{"formula": "trigonal ordered Hf0.75Zr0.25S1.75Te0.25", "sg": "No. 156", "case": "point defect Se(S) (site 4 of 7), 1 in every 28 substituted", "xc": "MS-B86bl", "remark": "doubtful: it includes the strain energy of another functional's geometry", "ΔE_sub [eV]": 0.3}
{"formula": "ZrCu6Ga6", "sg": "C2/m", "case": "neutral Cu-on-Ga antisite (site 3 of 3), 26-atom cell, from the pure elements", "xc": "SOGGA", "remark": "doubtful: it includes the strain energy of another functional's geometry", "E_form [eV]": 0.6}